Computed values

[DFT-HSE06] baddeleyite-type hafnium oxide, In–S complex (In_{Hf}–S_{O}), q = 0, S = 1/2, 3-fold coordinated O site with a mean Hf–O distance of 2.08 Å, approximate C1 symmetry (remark: this charge is never the stable one): total net spin on hafnium atoms = 0.02 electrons, total net spin on indium atoms = 0.01 electrons, total net spin on oxygen atoms = 0.50 electrons, total net spin on sulfur atoms = 0.47 electrons